Q: What does r2SCAN meta-GGA give for CaSc2Pd2 (P4/mbm)?
A: The enthalpy of formation is -0.63 eV per atom.

Q: What does r2SCAN meta-GGA give for Ga2 La3 Rh1 (Pnma, No. 62)?
A: The enthalpy of formation is -0.70 eV per atom.

Task: estimate the r2SCAN meta-GGA result for Ga3 Ir4 Mg1 Sr2 (P-4m2, No. 115).
Answer: enthalpy of formation -0.56 eV per atom

Q: What does r2SCAN meta-GGA give for Hf4ZrRh (P4/mmm)?
A: The enthalpy of formation is -0.29 eV per atom.

Task: estimate the r2SCAN meta-GGA result for η-Zr3V3N.
Answer: enthalpy of formation -0.58 eV per atom

Task: estimate the r2SCAN meta-GGA result for Ga1 Sn2 Zr5 (I4/mcm, No. 140).
Answer: enthalpy of formation -0.64 eV per atom

Task: estimate the r2SCAN meta-GGA result for MgAg2In (P63/mmc).
Answer: enthalpy of formation -0.14 eV per atom

Task: estimate the r2SCAN+rVV10 result for Ni2 Se2 Te1 V1 (P21/m, No. 11).
Answer: enthalpy of formation -0.48 eV per atom

Q: What does r2SCAN+rVV10 give for Bi1 Cs1 Sr1 (P4/nmm, No. 129)?
A: The enthalpy of formation is -0.91 eV per atom.

Task: estimate the r2SCAN+rVV10 result for As2 Ca2 Te1 (I4/mmm, No. 139).
Answer: enthalpy of formation -1.20 eV per atom

Q: What does r2SCAN+U give for Cs1 Mo1 O6 U1 (Imma, No. 74)?
A: The enthalpy of formation is -2.58 eV per atom.

Q: What does r2SCAN+rVV10 give for Ba1 S2 Se1 (C2/c, No. 15)?
A: The enthalpy of formation is -1.22 eV per atom.

Q: What does r2SCAN meta-GGA give for Ba4Zn3 (R-3m)?
A: The enthalpy of formation is -0.12 eV per atom.

Q: What does r2SCAN+rVV10 give for C10H10Cl2N6O (P-1, No. 2)?
A: The enthalpy of formation is -0.06 eV per atom.

Q: What does r2SCAN+rVV10 give for LiYI4 (P2/m)?
A: The enthalpy of formation is -1.53 eV per atom.

Task: estimate the r2SCAN meta-GGA result for La4Pt2Ga5 (P2/m).
Answer: enthalpy of formation -0.79 eV per atom